Compound & Space group & Functional & Remark & Calculated smallest direct band-gap energy E$_{g}$,dir [eV] \\
\hline
Rb$_{2}$MgSe$_{2}$ (rubidium magnesium selenide) & Ibam & r2SCAN+rVV10 & - & 3.06 \\
Li3SmDy2Se6 & C2/m & HSE06 hybrid DFT & 4f levels left out & 2.88 \\